Computed values

formula & symmetry & system & theory & result & experimental value \\
\hline
Ba₃Pd₂Sn₇ & #65 & - & r²SCAN & hyperbolic bandwidth 0.00 eV; average interband ε₂ between 800 and 2500 nm 33 & - \\
Sr₂Zn₇Si & #115 & - & r²SCAN & Zn 3d orbital occupancy per atom 10; zinc 3d band centre (filled states only, Fermi level at zero) -7.44 eV; Si 3p orbital occupancy per atom 4.0; silicon 3p band centre (filled states only, Fermi level at zero) -2.91 eV & - \\
β-SrCN₂ & #166 & - & r²SCAN & C 2p orbital occupancy per atom 1.9; occupied C 2p band center relative to the valence band maximum -4.49 eV; N 2p orbital occupancy per atom 4.1; occupied N 2p band center relative to the valence band maximum -2.77 eV & - \\
TiFeCoGe & #216 & - & r²SCAN & theoretical E_gap 0.0 eV & - \\
RuGa & #12 & - & r²SCAN & interband part of Im ε(ω) at a photon energy of 0.5 eV 65; interband part of Im ε(ω) at a photon energy of 0.75 eV 52; interband part of Im ε(ω) at a photon energy of 1 eV 36; interband part of Im ε(ω) at a photon energy of 1.25 eV 33; interband part of Im ε(ω) at a photon energy of 1.5 eV 33; interband part of Im ε(ω) at a photon energy of 2 eV 26 & - \\
Y2MgAl & P4/mmm & - & r²SCAN & atomic volume 25 Å3/atom & - \\
CuGe₂P₃ & #9 & - & r²SCAN & hole effective mass at 3° from the c* axis 0.096 mₑ; mh* (∥ b) 1.0 mₑ; mh at 3° to [100] 1.2 mₑ & CuGe2P3 (F-43m): hole mass = 0.56 m_e (optical effective mass, p-type, Hall and infrared reflectivity) \\
PuSbSe & #129 & Sb-121 Mossbauer data & r2SCAN+rVV10 & chemical isomer shift of antimony with respect to InSb -0.74 mm/s; quadrupolar coupling constant at the Sb nucleus 17.05 mm/s; electric field gradient Vzz at Sb -38.9 ×10²¹ V/m²; EFG asymmetry parameter η at the Sb site 0.04 & - \\
Sr2TiO4 & P21/c & - & r²SCAN & electron density-of-states effective mass 1.5 mₑ; effective DOS Nc (T = 300 K) 4.4e+19 cm⁻³; gap to the next-higher conduction band 0.01 eV; mh* 5.9 mₑ; hole density-of-states effective mass 6.8 mₑ; effective density of states for holes at T = 300 K 4.4e+20 cm⁻³ & - \\
Be₂SnGeAs₄ & #82 & - & r2SCAN with spin–orbit coupling & depth of the split-off band below the valence-band maximum 0.32 eV; spin splitting of the valence band 0.00 meV; VB spin-splitting coefficient α 0.08 eV Å; spin splitting of the conduction band 1 meV & - \\
Sc2S3 & P-3m1 & - & r2SCAN+rVV10 & hole effective mass in the ab plane 1.5 mₑ; hole eff. mass (c direction) 0.54 mₑ & - \\
LiGdTe₂ & #166 & - & r2SCAN+rVV10 shifted to the HSE06 gap & theoretical blueshift of the absorption onset from the bandgap 0.61 eV; direct optical absorption onset E_onset at 10 μm⁻¹ 2.67 eV; optical absorption coefficient for vertical transitions at a wavelength of 589 nm 0.95 per μm; ideal solar cell efficiency for a 0.5 μm thick absorber with direct absorption only 15.3 % & - \\